r2SCAN predicts that Sc2MoO6 [No. 14] has a V/N of 12 Å³/atom.
r2SCAN+rVV10 predicts that PdOsS3 [No. 2] has a ρ_calc of 7.73 g cm⁻³, an energy above the lowest-energy combination of other phases of 88 meV atom⁻¹, a cohesive energy per atom of 4.87 eV atom⁻¹ and a total DOS at the Fermi energy of 0.13 per eV per atom.
r2SCAN gives the (111) face of Li3TiN2 [No. 206] a work function φ of 2.7 eV.
r2SCAN+U+rVV10 predicts that AgMnSbO4F2 [No. 2] (remark: the magnetic order is undecided) has a net magnetic moment μ of 0.3 μB/atom.
r2SCAN predicts that Ta3Ni9Al4 [No. 221] has a bulk modulus B_0 of 196 GPa.
PBEsol gives the (0001) surface of AcVGe3 [P63/mmc] a work function φ of 3.5 eV.
r2SCAN predicts that Hf4FeSi [No. 124] has a net magnetic moment μ of 0.1 μB/atom.
PBEsol gives Nb4Si [No. 125] a net magnetic moment μ of 0.0 μB/atom.
r2SCAN+U gives SrAcFeReO6 [No. 123] a shear elastic modulus of 87 GPa and a Young's modulus (Y) of 225 GPa.
r2SCANh gives Sr8Se5S2 [I4/mmm] a formation enthalpy of -2.2 eV atom⁻¹.
r2SCAN predicts that CrGa4Ge [No. 8] has a theoretical electronic band gap of 0.0 eV.
r2SCAN gives Be3Zn3P4 [P-43m] a shear elastic modulus of 43 GPa and a Young's modulus (Y) of 109 GPa.
r2SCAN+U predicts that RuWO4 [No. 109] has a shear elastic modulus of 100 GPa and a Young's modulus (Y) of 265 GPa.
r2SCAN+rVV10 predicts that FeTe4 [No. 14] has a maximum on-site magnetic moment of 2.06 Bohr magnetons, a μ_0M_s of 0.00 T, an unsigned degree of spin polarisation at E_F of 0.00 % and an energy of the lowest non-ferromagnetic order relative to the ferromagnetic state of -34 meV per magnetic atom.
r2SCAN+U gives Fe5O8 [No. 12] a maximum on-site magnetic moment of 3.89 Bohr magnetons, a μ_0M_s of 0.33 T and an energy of the lowest non-ferromagnetic order relative to the ferromagnetic state of -262 meV per magnetic atom.
r2SCAN gives KNaMo2O6 [P4/mmm] a ρ_calc of 4.93 g cm⁻³, an energy above the lowest-energy combination of other phases of 6 meV atom⁻¹, a cohesive energy per atom of 5.23 eV atom⁻¹ and a total DOS at the Fermi energy of 0.22 per eV per atom.